| Crystal | Space group | System | Method | Remark | Result |
|---|---|---|---|---|---|
| amorphous SiO₂ with a surface OH density of 4.1 nm⁻² | - | band of the O-H stretch of hydrogen-bonded OH bonded to Si (one mode per cell) at the reacting site before the step O-H* + O-Ru(EtCp)* → (O)2Ru* + EtCpH (earlier: Ru(EtCp)(dmpd) binds at O-H and loses dmpd as Hdmpd; dmpd = 2,4-dimethylpentadienyl), simulation cell of 1.5 nm² | DFT (PBEsol) | not checked against measurements; one small patch, and a learned potential made the glass; rough, from few k-points | per-cell infrared absorption intensity summed over x and y in the surface plane 5200 km/mol |
| reaction Ru(acac)2(CO)2(g) + 1/2 Si2H6(g) → Ru(s) + SiH3OC(CH3)(CHC(CH3)(O))(g) + 7/2 CHCOH(g) + 1/4 O2(g) | - | acac: acetylacetonate | rev-vdW-DF2 | this method missed its lab check, putting depositions too far uphill | E_elec(products) − E_elec(reactants) 11.14 eV; Gibbs reaction energy at 200 °C, all gases at 1 bar each 8.02 eV; Gibbs reaction energy at 300 °C, all gases at 1 bar each 7.44 eV; Gibbs reaction energy at 400 °C, all gases at 1 bar each 6.85 eV |
| BN | No. 194 | layered hexagonal structure, (0001)[21̄1̄0] shear, other stresses relaxed | r2SCAN+rVV10 | - | true (Cauchy) shear stress when sheared by 14% 0.36 GPa |
| amorphous In-Ga-Zn oxide (In:Ga:Zn = 1:4:1) | - | In atom (bonded to 5 O at 2.12 to 2.18 Å), defect-free, quenched sample 5 | r2SCAN with semicore states | such values missed their lab check, which had only other elements; a learned potential made the glass | ¹¹⁵In C_Q -210 MHz |
| reaction Rh(acac)(cod)* → Rh(acac)* + cod* on Rh(111) precovered with 5.1 O per nm² | - | 1.57 nm² cell, acac: acetylacetonate, cod: 1,5-cyclooctadiene | optB88-vdW//rev-vdW-DF2 | the same calculation in rev-vdW-DF2 missed its lab check on clean surfaces' barriers; the barrier may be far too high, as the path may not begin at the reactant's lowest pose; the clean surface's value is doubtful; only an estimate, as no saddle converged; it binds differently on the clean surface | change in transition-state energy from the clean surface, with both energies relative to the gas 1.01 eV |
| Si(100)-(2×1), with one H on each dimer atom | - | band of the Ru-C stretch of CH bonded to two C and Ru (mixed with the skeletal bend at CH bonded to two C and Ru; one mode per cell) at the reacting site after the step Si-H* + Ru(EtCp)(dmpd) → Si-Ru(EtCp)* + Hdmpd (dmpd = 2,4-dimethylpentadienyl), 1.2 nm² cell | DFT (PBEsol) | the product may have lower forms | ν̃_harm 419 cm-1 |
| substitutional H at the Ru site 4.2 Å below the Ru/Si-terminated (110) surface of CsCl-type RuSi | - | H at the side of the vacancy, vacancy formation included | RPBE on rescaled rev-vdW-DF2 geometries | the same calculation in rev-vdW-DF2 missed its lab check on pure metals | defect formation energy of substitutional H at Ru site, referenced to gaseous ½ H₂ and elemental solid Ru 2.85 eV |
| amorphous In-Ga-Zn oxide (In:Ga:Zn = 3:2:1) | - | O atom (bonded to 2 In, 1 Ga and 1 Zn; to 1 In, 1 Ga and 1 Zn without the defect; 2.74 Å from the defect) at interstitial H (charge -1; as H on metal; nearest metals In at 1.8 Å, In at 2.2 Å, Zn at 2.8 Å, In at 3.2 Å and Ga at 3.4 Å) | HSE06 on r2SCAN geometries | such values missed their lab check; a learned potential made the glass; usually not the lowest form at this charge | C_Q(¹⁷O) -4.67 MHz |
| amorphous InGaZnO4 (cooled at 3 K/ps) | - | O atom (bonded to 1 Ga and 3 Zn; 2.79 Å from the defect) at an O vacancy with one H 2.2 Å away (charge -1; as H on metal; the missing O was bonded to 2 Ga and 1 Zn; the metals nearest to the vacant site are Ga at 1.6 Å, Ga at 1.6 Å, Zn at 2.1 Å, Ga at 3.2 Å and Zn at 3.4 Å) | r2SCAN meta-GGA | not checked against measurements; a learned potential made the glass; metals trap two of the electrons, and in HSE06 such forms are almost never as stable as charge +1; without the cell's charged background, about 0.2 eV higher per unit of positive charge; with the core hole its sign may differ | O 1s BE shift (initial state only) vs. mean O BE of the defect-free film 0.14 eV; defect-induced initial-state shift in the O 1s binding energy of the same atom -0.16 eV |
| wurtzite GaN | P63mc | As on N's site next to Fe on Ga's site, charge +1, spin 2, about C3v symmetry, nucleus: Ga with 4 N at 1.94 to 1.95 Å, 3.25 Å from the atom with the most spin, mean of 6 alike | PBEsol on HSE06 geometries | may be spin-contaminated; the isotropic part lacks core polarization | isotropic hf interaction constant a of ⁶⁹Ga 15.6 MHz; Ga-69 dipolar hyperfine constant A_dip (A∥ = A_iso + 2A_dip) 1.69 MHz |
| Ga at the Al site near the GaN(0001) interface with Al₂O₃ on top | - | GaN(0001)/a-Al₂O₃, Ga face, interface 1, 2.2 Å into a-Al₂O₃, site coordinated by 5 O | r2SCAN meta-GGA | one site in one model; shallow levels aren't counted; includes a wider rearrangement of the stack | charge state stable throughout the band gap of GaN 0.00 e |
| monoclinic HfO2 | P21/c | N on O's site next to Ti on Hf's site, charge +2, spin 1/2, on the O site with 3 Hf at a mean 2.08 Å, about C1 symmetry, nucleus: Ti with 6 O at 1.92 to 2.26 Å and 1 N at 2.01 Å, part of the defect, 2.01 Å from the atom with the most spin | HSE06 hybrid DFT | - | spin-up minus spin-down electron count in the atom's Voronoi cell -0.036 electrons; s contribution to the site's PAW-sphere spin magnetisation -0.001 electrons; PAW-sphere p spin population of the atom -0.002 electrons; d-projected spin magnetization within the atom's PAW sphere -0.038 electrons |
| surface reaction SiHCl₃(ad) → SiCl₃(ad) + H(ad) on the Si termination of C54-TiSi₂(111) in the presence of 13.2 preadsorbed F atoms per nm² | - | A = 1.36 nm² | rev-vdW-DF2 | this method missed its lab check on clean surfaces' barriers; the surface itself rearranges; the layer rearranges into a lower form than its reference; the barrier may be too high, as the path starts above the reactants' lowest state; counts from the reactant's rearranged layer; the top may be too high, as its layer is in a higher form than the reactant's; the search may have missed a lower arrangement of the layer; may include a further rebuilding of the surface; the layer is metastable | activation energy (E_a) relative to the adsorbed reactant state 2.20 eV |
| SiC | No. 216 | oxygen on the carbon sublattice at the Si-core 90° Shockley partial dislocation, Burgers vector 1/6⟨112⟩, line along ⟨110⟩, glide plane (111), core structure: glide set, with the double-period reconstruction, one defect per 12.3 Å of line | HSE06 on r2SCAN geometries | the same calculation in r2SCAN missed its lab check in Si | dislocation binding energy for a Fermi level 0.64 eV above the valence band maximum, positive if attractive 0.76 eV; dislocation binding energy for a Fermi level 2.23 eV above the valence band maximum, positive if attractive 1.66 eV |
| zinc-blende SiGe | F-43m | Cd on Si's site, an ordered alloy, charge 0, spin 1, about C3v symmetry | r2SCAN on HSE06 geometries | the ground state is unsure; probably depends on the cell's size | integrated spin density summed over all Cd sites 0.17 electrons; integrated spin density summed over all Ge sites 1.22 electrons; integrated spin density summed over all Si sites 0.61 electrons |
| SiO₂/Si₀.₅Ge₀.₅(001) system with the in-plane lattice parameter fixed to that of Si | - | O atom (bonded to 2 Si at 1.61 to 1.65 Å with an angle of 125°; 2.4 Å from the defect's centre; 3.6 Å into the amorphous SiO2 from the interface) at interstitial H (charge -1; 2.0 Å into the amorphous SiO2 from the interface) in a stack | HSE06 ΔSCF | atoms' shifts narrowly missed their lab check; one small model of the interface; the alloy is an ordered stand-in | E_B − ⟨E_B⟩ for O 1s (average taken inside the amorphous SiO₂ without the defect) -1.06 eV |